Simulation summary

Compound & Case & Theory & Remark & Coverage-averaged reaction energy, 0 → this coverage [eV] \\
\hline
half-OH, half-H terminated Ge(100)-(2×1) surface (one of each per dimer, every OH on the same side of the row) with Cl in place of 3.1 OH per nm² & reaction OH(surface) + HCl(g) → Cl(surface) + H2O(g), simulation cell with a 1.28 nm² cross-section parallel to the surface & (RPA+rSE)@PBEsol//r2SCAN+rVV10 & r2SCAN+rVV10 missed its lab check on metals & -0.51 \\